With MACE-MPA-0 (machine-learned potential), we obtain for SnCu2S2Te (Imm2) a volume per atom of 23.2 Å3/atom.

Calculations on Al2Mn2Si (P-3m1) with mBEEF yield a volume per atom of 14.2 Å3/atom.